With DFT-r2SCAN, we obtain for largely disordered Lu3Nb on amorphous ZrO2 (remark: a learned potential made the glass) a work function of the metal surface exposed by separating the interface of 3.152 eV and a work of separation with slabs frozen at the interface geometry of 5.255 J/m^2. With r²SCAN with hybrid band edges, we obtain for an a-Si0.6Sc0.4O1.8 gate dielectric on Si (remark: a learned potential made the glass; this method failed its lab check) a conduction-band offset ΔE_c (Si0.6Sc0.4O1.8 relative to Si) of 2.176 eV and a valence-band offset ΔE_v (hole barrier) of 4.56 eV. Calculations on an a-Mg0.5Ta0.5O1.27N0.32 gate dielectric on 4H-SiC with r²SCAN with hybrid band edges (remark: a learned potential made the glass) yield a valence-band offset ΔE_v (hole barrier) of 1.619 eV. With HSE06 + spin-orbit coupling, we obtain for the junction between Si1−xGex (x = 0.40625) and Si1−xGex (x = 0.53125) (substrate: Si0.5Ge0.5(001)) a conduction band offset of Si0.46875Ge0.53125 with respect to Si0.59375Ge0.40625 of 0.130 eV, a valence band offset of Si0.59375Ge0.40625 with respect to Si0.46875Ge0.53125 of -0.089 eV, a calculated energy gap of Si0.59375Ge0.40625 of 0.924 eV and a calculated energy gap of Si0.46875Ge0.53125 of 0.965 eV. Calculations on orthorhombic IrGe (101) deposited on hexagonal BeO (10-10) with r²SCAN+rVV10 (remark: this method failed a lab check: work of separation) yield a work of separation W_sep of 0.66 J/m^2. With dielectric-dependent PBE0, we obtain for an a-Hf2Y2O7 gate dielectric on Ga2AsSb (remark: a learned potential made the glass; this method failed its lab check) a calculated insulator bandgap E_g of 6.184 eV. Calculations on WTe2 on PtSeTe with HSE06 with r²SCAN's spin-orbit shift yield a calculated energy gap of PtSeTe of 1.131 eV and a calculated energy gap of WTe2 of 1.139 eV. With r²SCAN+rVV10, we obtain for P6/mmm ScB2(10-11) on Pnma GdGaO3(001) a smallest cross-interface atomic separation of 1.46 Å and a dipole potential step across the interface of 0.26 eV. Calculations on rhombohedral Y2C (0001) deposited on half-Heusler YPtSb (110) with r²SCAN+rVV10 yield a smallest cross-interface atomic separation of 2.78 Å and a dipole potential step across the interface of 0.23 eV. Calculations on largely disordered AlHf deposited on a-Al2O3, interfacial oxygen 7 nm⁻² with DFT-r2SCAN (remark: a learned potential made the glass) yield a work function of the metal surface exposed by separating the interface of 3.813 eV. With HSE06 + spin-orbit coupling, we obtain for ZnS0.1875Te0.8125/InP on InP(110) a valence band offset of ZnS0.1875Te0.8125 with respect to InP of 0.296 eV, a calculated energy gap of ZnS0.1875Te0.8125 of 1.881 eV and a calculated energy gap of InP of 1.384 eV. With r²SCAN+rVV10 with HSE06 band edges, we obtain for tetragonal CdZnTe2 (001) [zincblende (100)] on top of tetragonal HgCdTe2 (001) [zincblende (100)], lattice match 2 (remark: not checked against measurements) a valence band offset of CdZnTe2 with respect to HgCdTe2 of -0.12 eV and a conduction band offset of CdZnTe2 with respect to HgCdTe2 of 0.98 eV.